DFT results

According to transition-state theory on optB88-vdW//r2SCAN+rVV10, the reaction O-H* + HfCp(OMe)3 → O-Hf(C5H5)(OMe)2* + MeOH (HfCp(OMe)3 = (cyclopentadienyl)trimethoxohafnium) at a full inhibitor layer of (dimethylamino)trimethylsilane (bound by SiMe3(NMe2) + H* → SiC3H9* + C2H7N; 2.8 per nm²), less one molecule per cell, on OH-terminated amorphous SiO2 (4.1 OH nm⁻²) (in-plane cell area 1.45 nm², pressure of the gas 10 Pa) (remark: not checked against measurements; one patch of a glass that a learned potential made; the slab has a lower form; with estimated vibrations) has an activation energy for reaction out of the adsorbed state from the Arrhenius equation at 250 °C of 0.07 eV, a log10 of the surface reaction rate constant relative to the adsorbed state, k in s⁻¹, T = 250 °C of 8.6, a log10 of the backward rate constant (s⁻¹) at 250 °C of 8.2, an Arrhenius activation energy for product desorption into the gas phase at 250 °C of 0.53 eV, a base-10 logarithm of the product desorption rate constant in s⁻¹ at 250 °C of 11.8 and a base-10 logarithm of the reactive sticking coefficient, 250 °C of -1.4. At the DFT (r2SCAN) level, an O atom (bonded to 2 In and 1 Ga at 1.81 to 2.14 Å) in InGaZnO4 (amorphous, low density, 5.53 g/cm³) (pristine structure from quench run 1) (remark: such values missed their lab check; a learned potential made the glass) shows a NQCC C_Q for ¹⁷O of 4.84 MHz and a quadrupolar asymmetry parameter η_Q of 0.68. According to harmonic transition-state theory on RPBE//rev-vdW-DF2, the reaction NH3* + O* → NH2* + OH* on Ru(0001) precovered with 7.9 O per nm² (1.02 nm² of surface per periodic cell) (remark: a lower minimum lies just before the saddle; no saddle was found on the path) has a 200 °C forward rate constant per site at unit coverages, log10(k/s⁻¹) of 2.6, a 300 °C forward rate constant per site at unit coverages, log10(k/s⁻¹) of 4.8 and a 400 °C forward rate constant per site at unit coverages, log10(k/s⁻¹) of 6.3.